Calculated properties

* TiPtBi in R-3m: r²SCAN+rVV10 ΔE_f -0.58 eV per atom
* trigonal HgAlTeBr in P3m1, no. 156: r²SCAN+rVV10 ΔE_f -0.57 eV per atom
* tetragonal BaMnSb2 in I4/mmm, no. 139: r²SCAN+rVV10 ΔE_f -0.81 eV per atom
* monoclinic C4H16Mn2N2O14P2 in P21/c, no. 14: r²SCAN+U+rVV10 ΔE_f -1.24 eV per atom